DFT results

DFT-r2SCAN gives orthorhombic GaCu₃ (Pmmn, orthorhombic) a magnetization M of 0.00 μB per atom.
r2SCAN+rVV10 gives marcasite-type NiSe2 (Pnnm) a magnetization M of 0.00 μB per atom.
DFT-PBE predicts that ThPb3 (Pm-3m) has a magnetization M of 0.00 μB per atom.
r2SCAN+rVV10 gives Th3P4-type Zr₃N₄ a magnetization M of 0.00 μB per atom.
DFT-r2SCAN predicts that triclinic Mo₆CuS₈ (P1, triclinic) has a magnetization M of 0.00 μB per atom.
r2SCAN+rVV10 predicts that PbInF7 (P-1) has a magnetization M of 0.00 μB per atom.
DFT-r2SCAN gives tetragonal TiZrSc₂N₄ (I4/mmm, tetragonal) a magnetization M of 0.00 μB per atom.
DFT-r2SCAN gives monoclinic Na₂PO₃ (C2/m, monoclinic) a magnetization M of 0.00 μB per atom.
rev-vdW-DF2 predicts that rhombohedral ThPI (R3̄m, rhombohedral) has a magnetization M of 0.00 μB per atom.
DFT-r2SCAN predicts that La2O2ICl (P4mm) has a magnetization M of 0.00 μB per atom.
HSE06+D3 gives orthorhombic BiSrLi (Pnma, orthorhombic) a magnetization M of 0.00 μB per atom.
DFT-r2SCAN gives rhombohedral La₂NH (R3̄m, rhombohedral) a magnetization M of 0.00 μB per atom.
r2SCAN+rVV10 gives rhombohedral Rh₂YLa₂ (R3̄, rhombohedral) a magnetization M of 0.00 μB per atom.
r2SCAN+rVV10 gives monoclinic Hf₂TlTe₄ (C2/m, monoclinic) a magnetization M of 0.00 μB per atom.
DFT-r2SCAN gives tetragonal Ag₂BaCl₄ (I422, tetragonal) a magnetization M of 0.00 μB per atom.
r2SCAN+rVV10 predicts that monoclinic Pt₇Pd₂Bi₂Te₆ (Cm, monoclinic) has a magnetization M of 0.00 μB per atom.
r2SCAN+rVV10 gives trigonal ZnCuScP₂ (P3m1, trigonal) a magnetization M of 0.00 μB per atom.
DFT-r2SCAN gives hexagonal Ir₃TiB₄ (P6₃/m, hexagonal) a magnetization M of 0.00 μB per atom.
DFT-r2SCAN predicts that orthorhombic Ag₂Si₂O₅ (Ccc2, orthorhombic) has a magnetization M of 0.00 μB per atom.
r2SCAN+rVV10 gives NeWS2 (P-6m2) a magnetization M of 0.00 μB per atom.
DFT-r2SCAN predicts that cubic TlAuY (F4̄3m, cubic) has a magnetization M of 0.00 μB per atom.
HSE06+D3 gives trigonal TiZnN₂ (P3m1, trigonal) a magnetization M of 0.00 μB per atom.
DFT-r2SCAN gives orthorhombic AlNi₄La (Cmmm, orthorhombic) a magnetization M of 0.00 μB per atom.
DFT-PBE gives SrAu2Si2 (I4/mmm) a magnetization M of 0.00 μB per atom.
DFT-r2SCAN gives monoclinic FeEr₂Si₂ (C2/m, monoclinic) (remark: 4f moments left out) a magnetization M of 0.00 μB per atom.
DFT-PBEsol gives SmIr2Si2 (I4/mmm) (remark: 4f moments left out) a magnetization M of 0.00 μB per atom.
r2SCAN+rVV10 predicts that tetragonal ZrGeSb (P4/nmm, tetragonal) has a magnetization M of 0.00 μB per atom.
r2SCAN+rVV10 gives AgSc2PTe2 (R3m) a magnetization M of 0.00 μB per atom.
r2SCAN+rVV10 predicts that monoclinic Ba₂SiTe₄ (P2₁/m, monoclinic) has a magnetization M of 0.00 μB per atom.
BEEF-vdW predicts that Gd3O4Br (R-3m) (remark: the magnetic order is undecided) has a magnetization M of 0.88 μB per atom.
r2SCAN+rVV10 predicts that orthorhombic InLu₃Se₆ (Fdd2, orthorhombic) has a magnetization M of 0.00 μB per atom.
r2SCAN+rVV10 predicts that orthorhombic IrPtBrCl₇ (C222, orthorhombic) has a magnetization M of 0.00 μB per atom.